Computed values

At the rVV10 level, neutral antisite selenium on the tellurium sublattice (Se(Te)) (site 6 of 7) in ordered Sn0.125Ge0.875Se0.125Te0.875 (P1, no. 1) (32-atom cell, chemical potentials of the pure elements) (remark: doubtful: it includes the strain energy of another functional's geometry) shows a formation energy of -0.51 eV.
According to PBEsol, a V3Se4(0001) slab (P63/m, no. 176) (film thickness 8.3 Å) has an E_surf of 0.94 J/m2.
At the PBEsol level, a bismuth dopant on a germanium site (Bi(Ge)) (site 1 of 3) in ordered Sn0.4Ge0.3Si0.3 (Cm, no. 8) (substituted fraction x = 1/9) shows an a-axis lattice constant of 7.356 Å, a b-axis length of 4.253 Å, a unit-cell parameter c of 17.43 Å, a mean dopant-site bond length (CN = 4) of 2.824 Å and an atomic volume change ΔΩ/Ω0 of 2.328 %.
At the PBEsol level, a CeAl(110) slab (Cmcm, no. 63) (film thickness 14.4 Å) shows a magnetic moment of 0.40 μ_B/atom.
According to MS2, HgTlInPbBr4 (Cm, no. 8) (remark: doubtful: it includes the strain energy of another functional's geometry) has a formation energy of -0.71 eV/atom.
According to BEEF-vdW, a sulfur dopant on a phosphorus site (S(P)) in BaMnP (P4/nmm, no. 129) (substituted fraction x = 1/8) has a N(E) within ~0.4 eV of EF of 0.730 states/eV per atom, a spin polarization near the Fermi level of -21.48 %, a M_tot per cell of 11.4 μ_B and a maximum local spin moment of 1.567 μ_B.
According to PBEsol, a Pd2TeSe6(0001) slab (P-31m, no. 162) (film thickness 4.8 Å) has a VBM depth below vacuum of 5.27 eV.
According to LDA, Pd2Ni3GeSi3 (Amm2) has a calculated E_gap of 0.00 eV.
According to LDA, FePt4 (I4/m, no. 87) (remark: doubtful: it includes the strain energy of another functional's geometry) has a formation energy of -0.06 eV/atom.
At the MS-B86bl level, RaAg2SiS4 (I222, no. 23) shows a lowest photon energy hν with α ≥ 10 μm⁻¹ of 3.302 eV, an optical reflectivity at a wavelength of 589 nm of 18.85 %, an optical constant n at 589 nm of 2.534, an imaginary part of the refractive index at 589 nm of 0.013, an optical constant n at 193 nm of 2.269 and an imaginary part of the refractive index at 193 nm of 1.417.
According to HSE06, CuIn4MnSe8 (R3m, no. 160) has a maximum local spin moment of 4.257 μ_B.
According to HLE17, ZnCd5Se3Te3 (Pm, no. 6) has a calculated E_gap of 0.99 eV.